Calculated properties

- CF2O(ads) → CF2(ads) + O(ads) on the Cu(111) surface: optB88-vdW//rev-vdW-DF2 (remark: the same calculation in rev-vdW-DF2 missed its lab check) activation barrier from the adsorbed reactant 1.50 eV, energy of the transition state relative to the gas-phase reactant 1.27 eV